{"formula": "hydroxylated monoclinic HfO2(-111), with 2.3 terminal OH and 2.3 bridging OH per nm²", "case": "C atom (in C4H13N2OSn; bonded to 3 H and N; one of 4 alike) of the adsorbed product of the step O-Sn(NMe2)3* + H2O → O-Sn(NMe2)2(OH)* + HNMe2 (earlier: Sn(NMe2)4 binds at O-H and loses NMe2 as HNMe2), coverage 0.76 per nm²", "xc": "r2SCAN on r2SCAN+rVV10 geometries", "remark": "the product may have lower forms", "Bader charge of C (ground state) [e]": 0.47, "Bader charge of C (with the core hole, counting its charge) [e]": -0.74, "adsorbate's gain of Bader electrons with the core hole (which overstates the charge transfer)": 0.14, "range of the initial-state C 1s shifts over the like atoms (highest less lowest) [eV]": 0.34}
{"formula": "ZrO2(-111) (monoclinic, clean surface)", "case": "C atom (bonded to 2 H, N and C, and to Zr of the surface) of intact adsorbed Zr(NEtMe)4, θ = 0.75 nm⁻²", "xc": "r2SCAN on r2SCAN+rVV10 geometries", "Bader charge of C (ground state) [e]": 0.36, "Bader charge of C (with the core hole, counting its charge) [e]": -0.77, "adsorbate's gain of Bader electrons with the core hole (which overstates the charge transfer)": 0.17}
{"formula": "α-cristobalite SiO2 (101) with silanol number αOH = 4.9 nm⁻² (single silanols)", "case": "C atom (in a molecule with no bond to the surface; bonded to N and 3 C) of intact adsorbed tBuNHNH2, θ = 0.61 nm⁻²", "xc": "r2SCAN on r2SCAN+rVV10 geometries", "Bader charge of C (ground state) [e]": 0.38, "Bader charge of C (with the core hole, counting its charge) [e]": -0.73, "adsorbate's gain of Bader electrons with the core hole (which overstates the charge transfer)": 0.06}
{"formula": "hydroxylated α-Al2O3 (0001) facet with bridge-bonded OH at a surface concentration of 15.3/nm²", "case": "C atom (bonded to 2 H, C and Al; one of 3 alike) of intact adsorbed Al(iBu)3, θ = 0.73 nm⁻²", "xc": "r2SCAN on r2SCAN+rVV10 geometries", "Bader charge of C (ground state) [e]": -0.66, "Bader charge of C (with the core hole, counting its charge) [e]": -1.32, "adsorbate's gain of Bader electrons with the core hole (which overstates the charge transfer)": 0.09, "range of the initial-state C 1s shifts over the like atoms (highest less lowest) [eV]": 0.16}
{"formula": "AlN(0001) slab with three F adatoms per four first-layer Al atoms", "case": "C atom (bonded to 3 H, and to Al of the surface) of intact adsorbed InMe3, θ = 1.00 nm⁻²", "xc": "r2SCAN on r2SCAN+rVV10 geometries", "remark": "the slab has an unscreened polarization field; partly dissociated, with a bond stretched by over 18%; at best metastable, as a reacted form is lower; a bond of the surface opens", "Bader charge of C (ground state) [e]": -0.79, "Bader charge of C (with the core hole, counting its charge) [e]": -1.42, "adsorbate's gain of Bader electrons with the core hole (which overstates the charge transfer)": 0.20}
{"formula": "clean TiN(100) surface", "case": "C atom (in C6H14N; bonded to 3 H and C; one of 4 alike) of the adsorbed product of the step SiH3(NiPr2) → SiH3* + NiPr2*, θ = 0.86 nm⁻²", "xc": "r2SCAN on r2SCAN+rVV10 geometries", "remark": "the product may have lower forms", "Bader charge of C (ground state) [e]": 0.03, "range of the initial-state C 1s shifts over the like atoms (highest less lowest) [eV]": 0.41}